Calculated properties

| formula | case | functional | remark | eigenstrain along the c axis [%] | eigenstrain perpendicular to the c axis [%] | linear lattice strain per unit dopant concentration [Å^3] | computed strain-induced band-gap shift (dopant lattice strain only) [eV] |
|---|---|---|---|---|---|---|---|
| I-substituted SnO₂ (P42/mnm, 1.04% of the O sublattice, dopant concentration 5.7×10²⁰ cm⁻³) | periodic array of neutral dopants, at the undoped r2SCAN lattice, site symmetry m | r2SCAN | not checked against measurements; another form is close in energy, and other methods may prefer it | 0.432 | 0.649 | 10.03 | -0.195 |